With HSE06 on r2SCAN+rVV10 geometries, we obtain for a 4-layer stack of WS2 in AbA BcB CbC BaB stacking (sites lettered from the bottom, anions in capitals) (remark: not checked against measurements) an atom-averaged electrostatic potential of layer 2 minus that of layer 1 (counting from the bottom) of -42.2 mV, an atom-averaged electrostatic potential of layer 3 minus that of layer 2 (counting from the bottom) of -0.3 mV and an atom-averaged electrostatic potential of layer 4 minus that of layer 3 (counting from the bottom) of -54.0 mV.

With optB86b-vdW, we obtain for a 5-layer stack of WSe2 in AbA BaB CbC BaB AbA stacking (sites lettered from the bottom, anions in capitals) (remark: not checked against measurements) an atom-averaged electrostatic potential of layer 2 minus that of layer 1 (counting from the bottom) of 9.8 mV, an atom-averaged electrostatic potential of layer 3 minus that of layer 2 (counting from the bottom) of 48.7 mV, an atom-averaged electrostatic potential of layer 4 minus that of layer 3 (counting from the bottom) of -48.7 mV and an atom-averaged electrostatic potential of layer 5 minus that of layer 4 (counting from the bottom) of -9.8 mV.

With HSE06 on r2SCAN+rVV10 geometries, we obtain for a 5-layer stack of MoS2 in AbA BcB AbA BaB CbC stacking (atomic planes listed from the bottom, A/B/C for anions and a/b/c for cations) (remark: not checked against measurements) an atom-averaged electrostatic potential of layer 2 minus that of layer 1 (counting from the bottom) of -42.4 mV, an atom-averaged electrostatic potential of layer 3 minus that of layer 2 (counting from the bottom) of 49.9 mV, an atom-averaged electrostatic potential of layer 4 minus that of layer 3 (counting from the bottom) of 0.6 mV and an atom-averaged electrostatic potential of layer 5 minus that of layer 4 (counting from the bottom) of 43.7 mV.

With rev-vdW-DF2, we obtain for a 5-layer stack of BN in Ab Ba Ac Ca Ac stacking (sites lettered from the bottom, anions in capitals) (remark: not checked against measurements) an atom-averaged electrostatic potential of layer 2 minus that of layer 1 (counting from the bottom) of 30.6 mV, an atom-averaged electrostatic potential of layer 3 minus that of layer 2 (counting from the bottom) of 137.9 mV, an atom-averaged electrostatic potential of layer 4 minus that of layer 3 (counting from the bottom) of 3.0 mV and an atom-averaged electrostatic potential of layer 5 minus that of layer 4 (counting from the bottom) of -28.4 mV.